Calculated properties

F-doped Σ3 (112)[1-10] symmetric tilt grain boundary of fcc Ir, Ir substitutional site, 3.7 Å off the boundary plane, 1 solute/0.72 nm² | r2SCAN (remark: this method missed its lab check) | segregation energy from a substitutional site in bulk Ir (negative if bound): -0.38 eV